Simulation summary

1. BaAl2As2O7 [R32]: r2SCAN modulus of rigidity 25.5 GPa, modulus of elasticity in tension 68.2 GPa, Poisson coefficient 0.34, ρ_calc 3.83 g/cm³, bulk modulus B 66.5 GPa, universal anisotropy index A^U 1.6